Compound; Symmetry; Case; Method; Remark; Result; experiment
Pd₂CaSrO₆; Amm2; -0.8% uniaxial deformation along [010]; r2SCAN meta-GGA; -; "longest distance from Pd to its first shell of neighbours 2.048 Å; mean transverse strain 0.190 %"; -
Sn₂CuLa; Cmcm; -; DFT (PBEsol); -; density of states within about 0.2 eV of the Fermi level 0.275 states/eV per atom; -
Ti₃ZrHf₄O₄; Cm; (010) in-plane biaxial strain of +0.8%; DFT (PBEsol); -; volume 14.1 Å³ per atom; -
Tl2H4AsPO8; C2; -; HSE06 hybrid DFT; -; calculated band gap 5.57 eV; -
Bi₃In₃Au; Fmm2; cell parameters taken from CuIn₃Bi₃; HSE06 hybrid DFT; -; calculated band gap 0.00 eV; -
V₅Ge₃; P6₃/mcm; uniaxial ε_[11̄00] = +2%, ε_⊥ = 0; DFT (PBEsol); -; calculated band gap 0.00 eV; unstrained V5Ge3 (I4/mcm): band gap = 0 eV (metallic, no gap)
CdPtLa₂Mg₄; Amm2; -; DFT (PBEsol); -; bulk modulus 53 GPa; -
V2MoTe6; P-1; -; r2SCAN meta-GGA; doubtful; net magnetic moment 0.19 μB per atom; -
CuMgRbTe₂; I4̄m2; +2% uniaxial deformation along [110]; r2SCAN meta-GGA; -; volume 30.3 Å³ per atom; -
In₆PdCa; P4/mmm; -; HSE06 hybrid DFT; -; calculated band gap 0.00 eV; -
Pt₃SeS₃Te₂; P3m1; P3m1 configuration, 33% heteroatomic pairs; r2SCAN+D3(BJ); -; calculated band gap 0.00 eV; -
GaBN₂; P3m1; -; DFT (PBEsol); -; "transverse speed of sound in a polycrystal 5.125 km/s; elastic Debye temperature 829.7 K"; -